At the DFT-r2SCAN level, BaSrCaAu2 (space group C2/m) shows an average Bader charge of Ba of 1.09 e, an average Bader charge of Sr of 1.16 e, an average Bader charge of Ca of 1.31 e and an average Bader charge of Au of -1.78 e.
At the DFT-r2SCAN level, Sc4ZrAl (space group Cmmm) shows an average Bader charge of Sc of 0.67 e, an average Bader charge of Zr of -0.80 e and an average Bader charge of Al of -1.88 e.
According to r2SCAN+rVV10, orthorhombic BaBr2 (space group Pnma) has an average Bader charge of Ba of 1.57 e and an average Bader charge of Br of -0.79 e.
At the DFT-r2SCAN level, MgTiAu2 (space group Pmmm) shows an average Bader charge of Mg of 1.60 e, an average Bader charge of Ti of 1.42 e and an average Bader charge of Au of -1.51 e.
According to DFT-r2SCAN, BaLa8Co4 (space group I4/m) has an average Bader charge of Ba of 0.41 e, an average Bader charge of La of 0.74 e and an average Bader charge of Co of -1.59 e.
According to DFT-r2SCAN, Sc8ZnGa2 (space group C2/m) has an average Bader charge of Sc of 1.08 e, an average Bader charge of Zn of -2.92 e and an average Bader charge of Ga of -2.73 e.
At the DFT-r2SCAN level, La8RhIr4 (space group R-3m) shows an average Bader charge of La of 1.16 e, an average Bader charge of Rh of -1.61 e and an average Bader charge of Ir of -1.91 e.
According to r2SCAN+rVV10, C14H10CuN2O8 (space group P-1) has an average Bader charge of N of -1.37 e, an average Bader charge of H of 0.24 e, an average Bader charge of Cu of 1.20 e, an average Bader charge of C of 0.64 e and an average Bader charge of O of -1.23 e.
At the DFT-r2SCAN level, CaZn2In2 (space group I4/mmm) shows an average Bader charge of Ca of 1.41 e, an average Bader charge of Zn of -0.48 e and an average Bader charge of In of -0.23 e.
At the r2SCAN+U+rVV10 level, V2O3F3 (space group Cm) shows an average Bader charge of V of 2.32 e, an average Bader charge of O of -0.85 e and an average Bader charge of F of -0.70 e.
According to DFT-r2SCAN, Au4GaSn5 (space group Immm) has an average Bader charge of Au of -0.93 e, an average Bader charge of Ga of 0.58 e and an average Bader charge of Sn of 0.63 e.
According to DFT-r2SCAN, SrMoON2 (space group P2_1/c) has an average Bader charge of Sr of 1.60 e, an average Bader charge of Mo of 2.38 e, an average Bader charge of O of -1.28 e and an average Bader charge of N of -1.35 e.
At the r2SCAN+rVV10 level, C9H6O7Sr (space group P-1) shows an average Bader charge of Sr of 1.71 e, an average Bader charge of H of 0.37 e, an average Bader charge of C of 0.56 e and an average Bader charge of O of -1.28 e.
According to DFT-r2SCAN, Ce2CoRu3 (space group R-3m) has an average Bader charge of Ce of 1.20 e, an average Bader charge of Co of -0.14 e and an average Bader charge of Ru of -0.75 e.
At the DFT-r2SCAN level, Sc3Au2Zn2 (space group Cmmm) shows an average Bader charge of Sc of 1.55 e, an average Bader charge of Au of -1.63 e and an average Bader charge of Zn of -0.70 e.
At the DFT-r2SCAN level, CaRhAl11 (space group C2/m) shows an average Bader charge of Ca of 1.33 e, an average Bader charge of Rh of -3.79 e and an average Bader charge of Al of 0.22 e.
At the DFT-r2SCAN level, CaZn6Ga6 (space group Immm) shows an average Bader charge of Ca of 1.36 e, an average Bader charge of Zn of -0.05 e and an average Bader charge of Ga of -0.18 e.
According to DFT-r2SCAN, LuHPo (space group P-6m2) has an average Bader charge of Lu of 1.77 e, an average Bader charge of H of -0.67 e and an average Bader charge of Po of -1.09 e.
At the DFT-r2SCAN level, Fe2Rh3Ir3 (space group Pmmm) shows an average Bader charge of Fe of 0.86 e, an average Bader charge of Rh of -0.16 e and an average Bader charge of Ir of -0.41 e.
At the DFT-r2SCAN level, CrFe12Ge3 (space group Pm-3m) shows an average Bader charge of Cr of 0.55 e, an average Bader charge of Fe of 0.04 e and an average Bader charge of Ge of -0.36 e.
According to DFT-r2SCAN, V2SnC (space group R-3m) has an average Bader charge of V of 1.22 e, an average Bader charge of Sn of -0.57 e and an average Bader charge of C of -1.88 e.
According to DFT-r2SCAN, SrLaIn (space group Pnma) has an average Bader charge of Sr of 1.16 e, an average Bader charge of La of 1.05 e and an average Bader charge of In of -2.20 e.
According to DFT-r2SCAN, ScTi5Fe6 (space group Immm) has an average Bader charge of Sc of 1.39 e, an average Bader charge of Ti of 1.29 e and an average Bader charge of Fe of -1.31 e.
According to DFT-r2SCAN, Sc3PtCu2In3 (space group P-62m) has an average Bader charge of Sc of 1.56 e, an average Bader charge of Pt of -1.62 e, an average Bader charge of Cu of -1.20 e and an average Bader charge of In of -0.22 e.
At the DFT-r2SCAN level, RbSr2NbO5 (space group Immm) shows an average Bader charge of Rb of 0.83 e, an average Bader charge of Sr of 1.58 e, an average Bader charge of Nb of 2.83 e and an average Bader charge of O of -1.36 e.
At the DFT-r2SCAN level, Hf4SnC2S (space group P-6m2) shows an average Bader charge of Hf of 1.74 e, an average Bader charge of Sn of -0.99 e, an average Bader charge of C of -2.28 e and an average Bader charge of S of -1.43 e.
According to r2SCAN+rVV10, C15H16N2O2 (space group P2_1) has an average Bader charge of C of 0.27 e, an average Bader charge of H of 0.05 e, an average Bader charge of O of -1.18 e and an average Bader charge of N of -1.29 e.
According to DFT-r2SCAN, fluorite CdF2 (space group Fm-3m) has an average Bader charge of Cd of 1.53 e and an average Bader charge of F of -0.77 e.
According to DFT-r2SCAN, La9In4C (space group I4/m) has an average Bader charge of La of 1.06 e, an average Bader charge of In of -1.87 e and an average Bader charge of C of -2.00 e.
At the r2SCAN+rVV10 level, TaCl4 (space group C2/m) shows an average Bader charge of Ta of 2.21 e and an average Bader charge of Cl of -0.55 e.
According to DFT-r2SCAN, TiMo2GaC2 (space group P6_3/mmc) has an average Bader charge of Ti of 1.76 e, an average Bader charge of Mo of 0.85 e, an average Bader charge of Ga of -0.24 e and an average Bader charge of C of -1.61 e.
At the DFT-r2SCAN level, Ta2Nb3Ru3 (space group R3m) shows an average Bader charge of Ta of 0.90 e, an average Bader charge of Nb of 0.67 e and an average Bader charge of Ru of -1.28 e.